Calculations on Hf3TiO8 (Cmmm) with DFT (r2SCAN) yield an atomic volume of 10.4 Å^3/atom.
With hybrid DFT (HSE06), we obtain for BiLaO3 (C2/m) a theoretical minimum direct band gap of 3.855 eV and a hole effective mass m_h* harmonically averaged over directions of 2.134 m₀.
With r2SCAN+SOC, we obtain for AuNi (Pm-3m) (using the PdAu cell parameters) (remark: doubtful) a magnetic moment of 0.36 μ_B/atom.
With PET-MAD-S 1.6 (machine-learned potential), we obtain for Pd7Ta (Fm-3m) a softest optical mode frequency at q = 0 (negative if unstable) of 25.91 1/cm.
Calculations on manganese(II) hexafluorotitanate (P-1) (under biaxial strain of -1% in the (010) plane) with DFT (r2SCAN) (remark: doubtful) yield an electron effective mass m* of 5.52 m₀.
With DFT (r2SCAN), we obtain for Sc5C3N (P63mc) a formation energy of -0.84 eV atom⁻¹.
With HSE06+D3, we obtain for Al3Ga5Se5S3 (P3m1) ([1-100] axis strained uniaxially by +0.75%) a unit-cell parameter a of 3.702 Å, a c-axis lattice parameter of 32.59 Å, a density ρ of 3.970 g/cc, an average nearest-neighbour interatomic distance of 2.403 Å, a distance from gallium to the closest atom in its first coordination shell of 2.358 Å and a first-shell Ga bond distance (max.) of 2.495 Å.
Calculations on In2CoAu2Ag (P3m1) with PBEsol+DMFT yield a theoretical bandgap energy of 0.00 eV.
With DD-r2SCANH, we obtain for C24H16S2 (P21/c) (external pressure of 0.5 GPa) a theoretical bandgap energy of 3.16 eV.
With DFT-PBEsol, we obtain for Au5Ta (P4/mmm) a formation energy of -0.07 eV atom⁻¹.
Calculations on tetragonal perovskite strontium tin oxide (ε = -3.6% along [110], all other strain components zero) with DFT-PBEsol yield an electron effective mass m* of 0.31 m₀.
Calculations on Cu3FeZr4 (Pmmm) with DFT-PBEsol yield a theoretical bandgap energy of 0.00 eV.
With DFT (LDA), we obtain for krypton (Fm-3m) (external pressure of 6 GPa) an atomic volume of 27.7 Å^3/atom.
Calculations on SnZnMn6 (P-6m2) with PBEsol+DMFT (remark: not the ground state) yield a theoretical bandgap energy of 0.00 eV.
With r2SCAN+D3(BJ), we obtain for ZrHf4S8Te2 (C2/m) (external pressure of 1.5 GPa) a density of states within about 0.4 eV of the Fermi energy of 0.153 states/eV per atom.
With vdW-DF-cx, we obtain for NbTe3 (Cmcm) a density of states within about 0.2 eV of the Fermi energy of 0.443 states/eV per atom.
With hybrid DFT (HSE06), we obtain for Al3Au3Zr2Sc (Amm2) (under biaxial strain of -1% in the (001) plane) a density of states within about 0.2 eV of the Fermi energy of 0.288 states/eV per atom, a strain energy per atom of 2.619 meV atom⁻¹ and an average in-plane stress (tensile positive) of -2.338 GPa.
With DFT-PBEsol, we obtain for HfIr5In4 (P4/mmm) a density of states within about 0.2 eV of the Fermi energy of 0.301 states/eV per atom.
Calculations on Sn4PtIrCaSr (Amm2) (under biaxial strain of -0.5% in the (001) plane) with DFT (r2SCAN) yield a unit-cell parameter a of 7.608 Å, a lattice constant b of 4.351 Å, a c-axis lattice parameter of 11.36 Å, a density ρ of 8.740 g/cc, an average nearest-neighbour interatomic distance of 2.840 Å and a distance from strontium to the closest atom in its first coordination shell of 3.136 Å.
With DFT-PBEsol, we obtain for Mg2GeSe4 (Fd-3m) a formation energy of -0.73 eV atom⁻¹.
With PET-MAD-S 1.6 (machine-learned potential), we obtain for Ti3TaIn2C2 (P3m1) a formation energy of -0.76 eV atom⁻¹.
Calculations on Rh2CoCuAl4 (R-3m) with PET-OMat-S (machine-learned potential) (remark: without LO-TO splitting) yield a highest-frequency Γ mode without LO–TO splitting of 323 1/cm.
Calculations on PdBaF5 (Immm) (+1% biaxial strain parallel to (001), zero out-of-plane strain) with DFT-PBEsol yield a density of states within about 0.2 eV of the Fermi energy of 0.089 states/eV per atom, a strain energy per atom of 1.744 meV atom⁻¹ and an average in-plane stress (tensile positive) of 1.549 GPa.
With DFT (r2SCAN), we obtain for Ga3In3PSb5 (Pmm2) (under biaxial strain of -3.6% in the (001) plane) an atomic volume of 24.4 Å^3/atom.